Relaxed structures from a DFT study of In on Ta's site at the 1/2⟨111⟩ edge dislocation in Ta (Im-3m)

They can include metastable forms and reference structures, such as a clean host or a free molecule. Learned potentials proposed many of the starting structures, and made any amorphous part.

The defect in the dipole's cell (InTa413), relaxed in PBEsol with the first 234 atoms held:
414
Lattice="32.7401 0 0 0.522 27.8847 -2.6796 0 0 8.0389" pbc="T T T"
Ta 11.855 17.828 -1.352
Ta 14.636 17.769 -1.359
Ta 6.124 22.392 -1.351
Ta 14.77 22.425 -1.352
Ta 9.01 22.459 -1.354
Ta 11.891 22.471 -1.352
Ta 3.021 26.77 -1.357
Ta 6.016 26.922 -1.368
Ta 8.977 27.024 -1.365
Ta 6.289 17.736 -1.341
Ta 9.064 17.816 -1.35
Ta 17.841 26.846 -1.341
Ta 11.919 27.045 -1.347
Ta 14.866 26.98 -1.337
Ta 6.184 5.792 -0.051
Ta 9.29 5.956 -0.074
Ta 5.526 10.532 -0.064
Ta 8.22 10.731 -0.057
Ta 0.45 1.016 0.001
Ta 18.372 1.148 -0.014
Ta 3.452 1.175 -0.011
Ta 6.456 1.334 -0.024
Ta 15.372 1.312 -0.002
Ta 9.433 1.44 -0.022
Ta 12.394 1.43 0
Ta 24.4 5.441 -0.013
Ta 27.278 5.415 -0.011
Ta 30.16 5.448 -0.01
Ta 0.31 5.53 -0.017
Ta 21.514 5.519 -0.007
Ta 3.221 5.647 -0.031
Ta 18.609 5.633 0.006
Ta 15.654 5.775 0.022
Ta 2.827 10.346 -0.049
Ta 18.999 10.337 0.022
Ta 16.301 10.52 0.037
Ta 13.612 10.721 0.035
Ta 10.917 10.816 -0.008
Ta 5.425 15.317 -0.012
Ta 8.166 15.443 -0.017
Ta 13.68 15.44 -0.005
Ta 10.923 15.487 -0.01
Ta 5.278 20.05 0.007
Ta 8.097 20.133 -0.005
Ta 13.757 20.134 -0.019
Ta 10.927 20.164 -0.012
Ta 5.075 24.625 -0.025
Ta 8.014 24.724 -0.022
Ta 13.852 24.733 -0.004
Ta 10.933 24.766 -0.014
Ta 12.561 5.95 0.053
Ta 7.46 8.271 1.176
Ta 10.058 8.4 1.231
Ta 26.304 3.124 1.326
Ta 29.222 3.143 1.336
Ta 23.382 3.18 1.318
Ta 32.152 3.226 1.341
Ta 20.44 3.291 1.316
Ta 2.375 3.358 1.334
Ta 17.459 3.445 1.331
Ta 5.379 3.523 1.317
Ta 14.437 3.62 1.349
Ta 8.407 3.675 1.308
Ta 11.422 3.705 1.332
Ta 26.337 7.727 1.329
Ta 29.168 7.74 1.324
Ta 23.509 7.775 1.338
Ta 31.992 7.807 1.313
Ta 2.052 7.918 1.29
Ta 4.8 8.064 1.252
Ta 4.556 12.866 1.307
Ta 7.261 13.045 1.297
Ta 10 13.134 1.318
Ta 7.211 17.77 1.335
Ta 9.994 17.827 1.328
Ta 12.784 17.816 1.326
Ta 7.087 22.419 1.327
Ta 9.971 22.469 1.326
Ta 12.85 22.462 1.329
Ta 4.022 26.824 1.318
Ta 15.854 26.941 1.343
Ta 7.006 26.964 1.311
Ta 9.959 27.041 1.319
Ta 12.899 27.032 1.338
Ta 20.7 7.869 1.353
Ta 17.931 8 1.388
Ta 15.235 8.176 1.435
Ta 15.479 12.982 1.357
Ta 12.756 13.113 1.352
Ta 12.629 8.385 1.503
Ta 4.202 5.692 2.644
Ta 7.202 5.856 2.614
Ta 10.363 5.958 2.646
Ta 1.011 10.242 2.645
Ta 3.728 10.404 2.624
Ta 6.424 10.602 2.617
Ta 9.121 10.777 2.63
Ta 1.449 1.067 2.677
Ta 19.371 1.094 2.661
Ta 4.454 1.229 2.664
Ta 16.371 1.258 2.674
Ta 7.45 1.376 2.654
Ta 13.385 1.398 2.68
Ta 10.42 1.453 2.664
Ta 25.359 5.426 2.667
Ta 28.238 5.42 2.67
Ta 22.477 5.488 2.669
Ta 31.122 5.47 2.668
Ta 1.277 5.566 2.659
Ta 19.581 5.592 2.681
Ta 16.645 5.724 2.694
Ta 13.601 5.907 2.734
Ta 17.199 10.456 2.713
Ta 14.51 10.66 2.716
Ta 11.815 10.803 2.696
Ta 6.336 15.366 2.664
Ta 14.595 15.405 2.675
Ta 9.084 15.467 2.664
Ta 11.843 15.481 2.672
Ta 6.216 20.083 2.682
Ta 9.04 20.15 2.671
Ta 14.699 20.112 2.657
Ta 11.871 20.161 2.666
Ta 6.058 24.664 2.655
Ta 8.988 24.746 2.66
Ta 14.828 24.707 2.678
Ta 11.906 24.763 2.67
Ta 8.321 8.349 3.827
Ta 5.696 8.124 3.917
Ta 27.276 3.122 4.009
Ta 21.424 3.248 3.995
Ta 24.357 3.154 4
Ta 30.196 3.165 4.017
Ta 0.395 3.265 4.02
Ta 3.371 3.411 4.008
Ta 18.457 3.39 4.005
Ta 6.389 3.582 3.99
Ta 15.448 3.561 4.022
Ta 9.412 3.696 3.997
Ta 12.428 3.689 4.02
Ta 27.281 7.724 4.008
Ta 0.189 7.84 3.988
Ta 21.633 7.833 4.026
Ta 24.45 7.754 4.015
Ta 30.111 7.757 4.001
Ta 2.975 7.963 3.957
Ta 10.906 8.393 4.021
Ta 5.456 12.93 3.983
Ta 16.379 12.921 4.033
Ta 8.17 13.087 3.979
Ta 10.92 13.139 4.009
Ta 13.668 13.081 4.038
Ta 5.37 17.695 4.024
Ta 8.136 17.797 4.011
Ta 10.925 17.831 4.008
Ta 13.711 17.797 4.004
Ta 5.159 22.36 4.012
Ta 8.049 22.442 4.005
Ta 13.809 22.446 4.009
Ta 10.931 22.473 4.006
Ta 5.021 26.875 3.994
Ta 16.845 26.896 4.022
Ta 7.993 26.998 3.992
Ta 10.939 27.048 4.005
Ta 13.882 27.01 4.021
Ta 18.849 7.953 4.055
Ta 16.126 8.109 4.093
Ta 13.497 8.335 4.184
Ta 17.372 1.202 5.349
Ta 5.456 1.284 5.339
Ta 8.444 1.413 5.335
Ta 26.318 5.417 5.347
Ta 29.198 5.43 5.35
Ta 23.439 5.462 5.347
Ta 32.085 5.498 5.346
Ta 2.246 5.605 5.333
Ta 5.189 5.74 5.317
Ta 8.249 5.922 5.276
Ta 1.921 10.292 5.318
Ta 4.627 10.466 5.299
Ta 7.32 10.672 5.3
Ta 10.018 10.806 5.327
Ta 7.25 15.409 5.342
Ta 10.004 15.482 5.346
Ta 12.814 20.15 5.343
Ta 9.983 20.16 5.349
Ta 4.088 24.581 5.337
Ta 7.038 24.697 5.336
Ta 9.961 24.76 5.342
Ta 32.195 0.968 5.363
Ta 2.45 1.121 5.352
Ta 11.407 1.449 5.353
Ta 14.378 1.357 5.36
Ta 20.549 5.554 5.356
Ta 17.63 5.677 5.368
Ta 14.644 5.837 5.394
Ta 11.507 5.959 5.377
Ta 18.097 10.394 5.388
Ta 15.404 10.589 5.397
Ta 12.712 10.77 5.39
Ta 4.518 15.263 5.351
Ta 15.508 15.362 5.352
Ta 12.762 15.465 5.354
Ta 7.156 20.11 5.358
Ta 15.805 24.675 5.359
Ta 12.879 24.753 5.352
Ta 9.189 8.391 6.52
Ta 3.892 8.011 6.624
Ta 6.586 8.191 6.572
Ta 25.331 3.135 6.682
Ta 28.249 3.129 6.692
Ta 22.405 3.211 6.675
Ta 31.172 3.193 6.699
Ta 1.382 3.31 6.697
Ta 19.451 3.338 6.679
Ta 4.373 3.466 6.682
Ta 16.456 3.501 6.696
Ta 7.401 3.637 6.664
Ta 10.419 3.708 6.684
Ta 13.432 3.663 6.708
Ta 25.393 7.737 6.691
Ta 28.225 7.728 6.686
Ta 22.569 7.802 6.701
Ta 31.052 7.78 6.677
Ta 1.123 7.877 6.66
Ta 19.771 7.909 6.722
Ta 3.656 12.804 6.67
Ta 6.357 12.991 6.659
Ta 14.575 13.037 6.719
Ta 9.083 13.117 6.666
Ta 11.839 13.132 6.7
Ta 17.023 8.051 6.76
Ta 14.357 8.252 6.83
Ta 11.758 8.401 6.805
Ta 25.466 17.054 -1.357
Ta 22.79 17.301 -1.392
Ta 20.094 17.478 -1.381
Ta 17.384 17.646 -1.371
Ta 23.543 22.047 -1.39
Ta 20.557 22.218 -1.36
Ta 17.654 22.336 -1.357
Ta 26.806 26.435 -1.356
Ta 23.839 26.518 -1.367
Ta 20.841 26.683 -1.353
Ta 28.195 17.101 -1.341
Ta 30.879 17.235 -1.314
Ta 0.84 17.42 -1.309
Ta 3.548 17.596 -1.325
Ta 26.738 21.937 -1.332
Ta 29.993 21.985 -1.296
Ta 33.037 22.158 -1.322
Ta 3.23 22.286 -1.34
Ta 29.764 26.477 -1.333
Ta 32.755 26.611 -1.346
Ta 24.707 19.559 -0.226
Ta 22.071 19.773 -0.092
Ta 27.27 0.837 -0.008
Ta 24.329 0.873 -0.024
Ta 30.215 0.892 0.003
Ta 21.368 0.987 -0.026
Ta 24.496 10.089 -0.006
Ta 27.283 10.053 -0.013
Ta 30.071 10.095 -0.016
Ta 21.73 10.189 0.004
Ta 32.836 10.197 -0.028
Ta 24.532 14.775 -0.018
Ta 27.286 14.755 -0.017
Ta 30.037 14.81 0.014
Ta 21.82 14.963 -0.034
Ta 32.745 14.966 0.009
Ta 2.708 15.144 -0.002
Ta 19.124 15.141 -0.021
Ta 16.414 15.311 -0.01
Ta 27.308 19.489 0.043
Ta 2.497 19.924 0.031
Ta 19.343 19.932 -0.046
Ta 16.566 20.053 -0.028
Ta 25.793 24.197 -0.013
Ta 28.804 24.187 0.001
Ta 22.763 24.319 -0.019
Ta 31.834 24.319 -0.001
Ta 2.108 24.484 -0.015
Ta 19.751 24.499 -0.007
Ta 16.784 24.64 0.002
Ta 29.888 19.563 0.134
Ta 32.521 19.769 0.075
Ta 26.364 12.407 1.324
Ta 29.124 12.421 1.329
Ta 23.611 12.477 1.324
Ta 31.87 12.53 1.329
Ta 20.883 12.627 1.332
Ta 1.852 12.686 1.318
Ta 18.179 12.796 1.346
Ta 26.386 17.083 1.309
Ta 23.7 17.23 1.291
Ta 21.002 17.427 1.288
Ta 4.457 17.647 1.349
Ta 18.296 17.597 1.303
Ta 15.554 17.733 1.317
Ta 24.617 21.973 1.27
Ta 1.285 22.202 1.346
Ta 21.553 22.161 1.309
Ta 4.198 22.325 1.335
Ta 18.618 22.297 1.32
Ta 15.728 22.4 1.326
Ta 27.789 26.43 1.339
Ta 24.825 26.481 1.315
Ta 30.76 26.519 1.343
Ta 21.844 26.628 1.32
Ta 1.02 26.666 1.33
Ta 18.841 26.793 1.336
Ta 29.073 17.133 1.354
Ta 31.779 17.299 1.373
Ta 1.736 17.485 1.366
Ta 27.894 21.923 1.366
Ta 31.046 22.048 1.365
Ta 25.553 19.508 2.463
Ta 22.722 14.899 2.64
Ta 22.96 19.708 2.566
Ta 20.261 19.885 2.608
Ta 17.501 20.015 2.642
Ta 28.248 0.847 2.679
Ta 22.36 0.944 2.651
Ta 25.311 0.852 2.659
Ta 31.202 0.927 2.684
Ta 25.423 10.068 2.671
Ta 28.214 10.06 2.666
Ta 30.997 10.121 2.66
Ta 22.649 10.151 2.68
Ta 19.906 10.284 2.694
Ta 28.216 14.725 2.659
Ta 25.453 14.778 2.656
Ta 30.944 14.855 2.694
Ta 0.907 15.025 2.685
Ta 20.027 15.087 2.654
Ta 3.614 15.205 2.674
Ta 17.322 15.256 2.666
Ta 0.676 19.827 2.726
Ta 3.422 19.97 2.7
Ta 26.781 24.168 2.676
Ta 29.821 24.217 2.685
Ta 23.77 24.262 2.653
Ta 20.754 24.442 2.67
Ta 32.85 24.378 2.674
Ta 3.103 24.536 2.66
Ta 17.769 24.598 2.681
Ta 28.13 19.482 2.814
Ta 30.732 19.64 2.798
Ta 25.642 21.935 3.946
Ta 24.525 12.443 4.003
Ta 27.283 12.396 4.009
Ta 30.042 12.451 4.012
Ta 21.789 12.574 4.01
Ta 32.781 12.576 4.008
Ta 2.754 12.745 3.993
Ta 19.078 12.737 4.021
Ta 27.299 17.011 3.977
Ta 24.578 17.169 3.97
Ta 29.982 17.186 4.045
Ta 21.905 17.365 3.968
Ta 32.685 17.354 4.048
Ta 2.641 17.542 4.04
Ta 19.199 17.54 3.974
Ta 16.471 17.693 3.992
Ta 29.023 21.957 4.044
Ta 22.543 22.111 3.976
Ta 32.064 22.11 4.035
Ta 2.259 22.247 4.022
Ta 19.591 22.259 3.992
Ta 16.69 22.369 4.002
Ta 25.816 26.448 4.001
Ta 28.772 26.441 4.027
Ta 22.844 26.57 3.996
Ta 31.757 26.561 4.019
Ta 2.023 26.72 4.006
Ta 19.841 26.738 4.012
Ta 23.73 19.644 5.198
Ta 26.291 0.839 5.346
Ta 23.346 0.905 5.332
Ta 20.372 1.04 5.337
Ta 26.352 10.057 5.348
Ta 29.143 10.073 5.345
Ta 31.917 10.158 5.336
Ta 26.369 14.736 5.337
Ta 23.632 14.854 5.322
Ta 20.925 15.023 5.329
Ta 18.225 15.2 5.341
In 26.407 19.401 5.277
Ta 21.113 19.833 5.291
Ta 18.417 19.975 5.316
Ta 15.632 20.084 5.334
Ta 24.787 24.199 5.324
Ta 1.109 24.433 5.35
Ta 21.753 24.384 5.346
Ta 29.23 0.864 5.362
Ta 23.57 10.116 5.356
Ta 20.815 10.236 5.368
Ta 29.12 14.784 5.363
Ta 31.844 14.906 5.372
Ta 1.807 15.086 5.361
Ta 31.67 19.704 5.438
Ta 1.586 19.878 5.398
Ta 4.35 20.012 5.373
Ta 27.797 24.152 5.368
Ta 30.826 24.263 5.364
Ta 18.756 24.551 5.358
Ta 29.084 19.53 5.508
Ta 25.446 12.416 6.68
Ta 28.206 12.405 6.687
Ta 22.697 12.523 6.683
Ta 30.957 12.487 6.689
Ta 0.948 12.629 6.683
Ta 19.979 12.68 6.696
Ta 17.279 12.857 6.708

The defect in the dipole's cell (InTa413), relaxed in PBEsol with the first 233 atoms held:
414
Lattice="32.7401 0 0 0.522 27.8847 -2.6796 0 0 8.0389" pbc="T T T"
Ta 11.855 17.828 -1.352
Ta 14.636 17.769 -1.359
Ta 6.124 22.392 -1.351
Ta 14.77 22.425 -1.352
Ta 9.01 22.459 -1.354
Ta 11.891 22.471 -1.352
Ta 6.016 26.922 -1.368
Ta 8.977 27.024 -1.365
Ta 6.289 17.736 -1.341
Ta 9.064 17.816 -1.35
Ta 17.841 26.846 -1.341
Ta 11.919 27.045 -1.347
Ta 14.866 26.98 -1.337
Ta 6.184 5.792 -0.051
Ta 9.29 5.956 -0.074
Ta 5.526 10.532 -0.064
Ta 8.22 10.731 -0.057
Ta 0.45 1.016 0.001
Ta 18.372 1.148 -0.014
Ta 3.452 1.175 -0.011
Ta 6.456 1.334 -0.024
Ta 15.372 1.312 -0.002
Ta 9.433 1.44 -0.022
Ta 12.394 1.43 0
Ta 24.4 5.441 -0.013
Ta 27.278 5.415 -0.011
Ta 30.16 5.448 -0.01
Ta 0.31 5.53 -0.017
Ta 21.514 5.519 -0.007
Ta 3.221 5.647 -0.031
Ta 18.609 5.633 0.006
Ta 15.654 5.775 0.022
Ta 2.827 10.346 -0.049
Ta 18.999 10.337 0.022
Ta 16.301 10.52 0.037
Ta 13.612 10.721 0.035
Ta 10.917 10.816 -0.008
Ta 5.425 15.317 -0.012
Ta 16.416 15.313 -0.011
Ta 8.166 15.443 -0.017
Ta 13.68 15.44 -0.005
Ta 10.923 15.487 -0.01
Ta 8.097 20.133 -0.005
Ta 13.757 20.134 -0.019
Ta 10.927 20.164 -0.012
Ta 5.075 24.625 -0.025
Ta 16.786 24.638 0.001
Ta 8.014 24.724 -0.022
Ta 13.852 24.733 -0.004
Ta 10.933 24.766 -0.014
Ta 12.561 5.95 0.053
Ta 7.46 8.271 1.176
Ta 10.058 8.4 1.231
Ta 26.304 3.124 1.326
Ta 29.222 3.143 1.336
Ta 23.382 3.18 1.318
Ta 32.152 3.226 1.341
Ta 20.44 3.291 1.316
Ta 2.375 3.358 1.334
Ta 17.459 3.445 1.331
Ta 5.379 3.523 1.317
Ta 14.437 3.62 1.349
Ta 8.407 3.675 1.308
Ta 11.422 3.705 1.332
Ta 26.337 7.727 1.329
Ta 29.168 7.74 1.324
Ta 23.509 7.775 1.338
Ta 31.992 7.807 1.313
Ta 2.052 7.918 1.29
Ta 4.8 8.064 1.252
Ta 4.556 12.866 1.307
Ta 7.261 13.045 1.297
Ta 10 13.134 1.318
Ta 15.557 17.735 1.316
Ta 7.211 17.77 1.335
Ta 9.994 17.827 1.328
Ta 12.784 17.816 1.326
Ta 7.087 22.419 1.327
Ta 15.732 22.398 1.326
Ta 9.971 22.469 1.326
Ta 12.85 22.462 1.329
Ta 4.022 26.824 1.318
Ta 15.854 26.941 1.343
Ta 7.006 26.964 1.311
Ta 9.959 27.041 1.319
Ta 12.899 27.032 1.338
Ta 20.7 7.869 1.353
Ta 17.931 8 1.388
Ta 15.235 8.176 1.435
Ta 15.479 12.982 1.357
Ta 12.756 13.113 1.352
Ta 12.629 8.385 1.503
Ta 4.202 5.692 2.644
Ta 7.202 5.856 2.614
Ta 10.363 5.958 2.646
Ta 3.728 10.404 2.624
Ta 6.424 10.602 2.617
Ta 9.121 10.777 2.63
Ta 1.449 1.067 2.677
Ta 19.371 1.094 2.661
Ta 4.454 1.229 2.664
Ta 16.371 1.258 2.674
Ta 7.45 1.376 2.654
Ta 13.385 1.398 2.68
Ta 10.42 1.453 2.664
Ta 25.359 5.426 2.667
Ta 28.238 5.42 2.67
Ta 22.477 5.488 2.669
Ta 31.122 5.47 2.668
Ta 1.277 5.566 2.659
Ta 19.581 5.592 2.681
Ta 16.645 5.724 2.694
Ta 13.601 5.907 2.734
Ta 19.905 10.285 2.695
Ta 17.199 10.456 2.713
Ta 14.51 10.66 2.716
Ta 11.815 10.803 2.696
Ta 6.336 15.366 2.664
Ta 14.595 15.405 2.675
Ta 9.084 15.467 2.664
Ta 11.843 15.481 2.672
Ta 6.216 20.083 2.682
Ta 9.04 20.15 2.671
Ta 14.699 20.112 2.657
Ta 11.871 20.161 2.666
Ta 6.058 24.664 2.655
Ta 8.988 24.746 2.66
Ta 14.828 24.707 2.678
Ta 11.906 24.763 2.67
Ta 8.321 8.349 3.827
Ta 5.696 8.124 3.917
Ta 27.276 3.122 4.009
Ta 21.424 3.248 3.995
Ta 24.357 3.154 4
Ta 30.196 3.165 4.017
Ta 0.395 3.265 4.02
Ta 3.371 3.411 4.008
Ta 18.457 3.39 4.005
Ta 6.389 3.582 3.99
Ta 15.448 3.561 4.022
Ta 9.412 3.696 3.997
Ta 12.428 3.689 4.02
Ta 27.281 7.724 4.008
Ta 0.189 7.84 3.988
Ta 21.633 7.833 4.026
Ta 24.45 7.754 4.015
Ta 30.111 7.757 4.001
Ta 2.975 7.963 3.957
Ta 10.906 8.393 4.021
Ta 5.456 12.93 3.983
Ta 16.379 12.921 4.033
Ta 8.17 13.087 3.979
Ta 10.92 13.139 4.009
Ta 13.668 13.081 4.038
Ta 8.136 17.797 4.011
Ta 10.925 17.831 4.008
Ta 13.711 17.797 4.004
Ta 8.049 22.442 4.005
Ta 13.809 22.446 4.009
Ta 10.931 22.473 4.006
Ta 5.021 26.875 3.994
Ta 16.845 26.896 4.022
Ta 7.993 26.998 3.992
Ta 10.939 27.048 4.005
Ta 13.882 27.01 4.021
Ta 18.849 7.953 4.055
Ta 16.126 8.109 4.093
Ta 13.497 8.335 4.184
Ta 20.37 1.039 5.337
Ta 17.372 1.202 5.349
Ta 5.456 1.284 5.339
Ta 8.444 1.413 5.335
Ta 26.318 5.417 5.347
Ta 29.198 5.43 5.35
Ta 23.439 5.462 5.347
Ta 32.085 5.498 5.346
Ta 2.246 5.605 5.333
Ta 5.189 5.74 5.317
Ta 8.249 5.922 5.276
Ta 1.921 10.292 5.318
Ta 4.627 10.466 5.299
Ta 7.32 10.672 5.3
Ta 10.018 10.806 5.327
Ta 7.25 15.409 5.342
Ta 10.004 15.482 5.346
Ta 12.814 20.15 5.343
Ta 15.638 20.085 5.333
Ta 9.983 20.16 5.349
Ta 7.038 24.697 5.336
Ta 9.961 24.76 5.342
Ta 2.45 1.121 5.352
Ta 11.407 1.449 5.353
Ta 14.378 1.357 5.36
Ta 20.549 5.554 5.356
Ta 17.63 5.677 5.368
Ta 14.644 5.837 5.394
Ta 11.507 5.959 5.377
Ta 18.097 10.394 5.388
Ta 15.404 10.589 5.397
Ta 12.712 10.77 5.39
Ta 15.508 15.362 5.352
Ta 12.762 15.465 5.354
Ta 7.156 20.11 5.358
Ta 15.805 24.675 5.359
Ta 12.879 24.753 5.352
Ta 9.189 8.391 6.52
Ta 3.892 8.011 6.624
Ta 6.586 8.191 6.572
Ta 25.331 3.135 6.682
Ta 28.249 3.129 6.692
Ta 22.405 3.211 6.675
Ta 31.172 3.193 6.699
Ta 1.382 3.31 6.697
Ta 19.451 3.338 6.679
Ta 4.373 3.466 6.682
Ta 16.456 3.501 6.696
Ta 7.401 3.637 6.664
Ta 10.419 3.708 6.684
Ta 13.432 3.663 6.708
Ta 25.393 7.737 6.691
Ta 28.225 7.728 6.686
Ta 22.569 7.802 6.701
Ta 31.052 7.78 6.677
Ta 1.123 7.877 6.66
Ta 19.771 7.909 6.722
Ta 17.279 12.858 6.708
Ta 6.357 12.991 6.659
Ta 14.575 13.037 6.719
Ta 9.083 13.117 6.666
Ta 11.839 13.132 6.7
Ta 17.023 8.051 6.76
Ta 14.357 8.252 6.83
Ta 11.758 8.401 6.805
Ta 28.208 17.017 -1.367
Ta 25.479 17.126 -1.377
Ta 22.805 17.304 -1.39
Ta 20.105 17.485 -1.388
Ta 17.387 17.648 -1.372
Ta 26.714 21.922 -1.396
Ta 23.549 22.056 -1.386
Ta 20.567 22.215 -1.371
Ta 17.655 22.334 -1.359
Ta 26.802 26.432 -1.354
Ta 23.838 26.526 -1.366
Ta 20.84 26.685 -1.351
Ta 3.024 26.773 -1.358
Ta 30.888 17.239 -1.315
Ta 0.847 17.418 -1.317
Ta 3.549 17.596 -1.326
Ta 30.037 21.992 -1.312
Ta 33.052 22.161 -1.335
Ta 3.231 22.29 -1.343
Ta 29.761 26.468 -1.334
Ta 32.755 26.61 -1.344
Ta 24.617 19.583 -0.168
Ta 22.02 19.777 -0.079
Ta 27.271 0.837 -0.009
Ta 24.331 0.875 -0.026
Ta 30.215 0.89 0.005
Ta 21.368 0.991 -0.025
Ta 24.495 10.089 -0.008
Ta 27.282 10.053 -0.012
Ta 30.071 10.092 -0.017
Ta 21.73 10.193 0.004
Ta 32.836 10.198 -0.029
Ta 27.286 14.727 -0.013
Ta 24.54 14.813 -0.034
Ta 30.033 14.812 0.009
Ta 21.826 14.966 -0.033
Ta 32.748 14.964 0.009
Ta 2.709 15.146 -0.002
Ta 19.127 15.145 -0.022
In 27.294 19.381 -0.016
Ta 2.506 19.927 0.027
Ta 19.343 19.931 -0.05
Ta 5.284 20.05 0.007
Ta 16.568 20.052 -0.03
Ta 25.786 24.169 -0.035
Ta 28.797 24.162 0.012
Ta 22.755 24.329 -0.019
Ta 31.832 24.314 -0.002
Ta 2.107 24.487 -0.016
Ta 19.747 24.502 -0.005
Ta 29.971 19.577 0.148
Ta 32.568 19.77 0.058
Ta 26.364 12.4 1.322
Ta 29.125 12.419 1.33
Ta 23.609 12.483 1.322
Ta 31.87 12.529 1.328
Ta 20.883 12.626 1.331
Ta 1.853 12.686 1.318
Ta 18.179 12.797 1.346
Ta 26.371 17.019 1.338
Ta 29.099 17.124 1.35
Ta 23.693 17.243 1.291
Ta 20.997 17.42 1.295
Ta 4.459 17.648 1.348
Ta 18.297 17.598 1.304
Ta 24.543 22 1.291
Ta 21.535 22.172 1.315
Ta 4.198 22.326 1.335
Ta 18.621 22.298 1.32
Ta 27.792 26.43 1.329
Ta 24.832 26.479 1.311
Ta 30.756 26.512 1.344
Ta 21.84 26.63 1.322
Ta 1.016 26.664 1.33
Ta 18.837 26.794 1.335
Ta 31.777 17.3 1.367
Ta 1.741 17.483 1.366
Ta 27.848 21.922 1.373
Ta 31.029 22.045 1.367
Ta 1.281 22.206 1.35
Ta 25.583 19.509 2.475
Ta 1.01 10.242 2.645
Ta 22.723 14.908 2.643
Ta 22.972 19.714 2.574
Ta 20.263 19.886 2.626
Ta 17.5 20.015 2.646
Ta 28.251 0.844 2.676
Ta 22.359 0.944 2.652
Ta 25.312 0.851 2.659
Ta 31.202 0.925 2.683
Ta 25.422 10.071 2.671
Ta 28.212 10.058 2.666
Ta 30.995 10.121 2.659
Ta 22.648 10.15 2.679
Ta 25.442 14.743 2.668
Ta 28.204 14.758 2.669
Ta 30.947 14.85 2.694
Ta 0.908 15.027 2.684
Ta 20.026 15.085 2.654
Ta 3.612 15.203 2.674
Ta 17.32 15.258 2.666
Ta 0.677 19.828 2.739
Ta 3.42 19.97 2.701
Ta 26.799 24.172 2.662
Ta 29.808 24.211 2.683
Ta 23.765 24.268 2.657
Ta 20.743 24.447 2.67
Ta 32.836 24.373 2.672
Ta 3.101 24.536 2.66
Ta 17.767 24.598 2.681
Ta 28.162 19.481 2.806
Ta 30.746 19.634 2.79
Ta 24.524 12.445 4.003
Ta 27.283 12.402 4.006
Ta 30.043 12.445 4.009
Ta 21.789 12.577 4.008
Ta 32.781 12.579 4.006
Ta 2.755 12.744 3.993
Ta 19.079 12.738 4.022
Ta 27.288 17.066 4.006
Ta 24.6 17.178 3.977
Ta 29.979 17.174 4.037
Ta 21.903 17.368 3.967
Ta 2.641 17.542 4.039
Ta 19.205 17.545 3.978
Ta 5.372 17.693 4.023
Ta 16.473 17.693 3.992
Ta 25.644 21.937 3.953
Ta 22.538 22.114 3.987
Ta 32.046 22.103 4.032
Ta 2.262 22.247 4.02
Ta 19.588 22.256 3.997
Ta 5.164 22.361 4.011
Ta 16.69 22.368 4.004
Ta 28.776 26.443 4.02
Ta 25.817 26.45 3.994
Ta 22.841 26.578 3.996
Ta 31.753 26.561 4.02
Ta 2.02 26.719 4.005
Ta 19.838 26.74 4.013
Ta 32.68 17.364 4.05
Ta 28.933 21.932 4.063
Ta 26.427 19.48 5.201
Ta 23.845 19.643 5.231
Ta 26.291 0.839 5.343
Ta 23.347 0.906 5.331
Ta 26.352 10.057 5.349
Ta 29.143 10.072 5.344
Ta 31.919 10.155 5.335
Ta 29.131 14.741 5.344
Ta 26.368 14.758 5.343
Ta 23.627 14.852 5.32
Ta 20.927 15.028 5.33
Ta 18.226 15.201 5.342
Ta 4.519 15.262 5.35
Ta 21.172 19.835 5.278
Ta 18.431 19.974 5.316
Ta 24.775 24.219 5.333
Ta 1.108 24.431 5.348
Ta 21.752 24.389 5.346
Ta 4.093 24.584 5.335
Ta 29.231 0.864 5.361
Ta 32.194 0.969 5.362
Ta 23.57 10.118 5.355
Ta 20.816 10.236 5.368
Ta 31.851 14.906 5.371
Ta 1.81 15.085 5.36
Ta 31.615 19.707 5.447
Ta 1.586 19.881 5.391
Ta 4.352 20.012 5.371
Ta 27.783 24.169 5.354
Ta 30.82 24.256 5.362
Ta 18.756 24.551 5.358
Ta 29.006 19.505 5.537
Ta 25.441 12.419 6.683
Ta 28.203 12.399 6.69
Ta 22.698 12.528 6.686
Ta 30.958 12.484 6.691
Ta 0.949 12.629 6.682
Ta 19.98 12.681 6.696
Ta 3.656 12.804 6.669
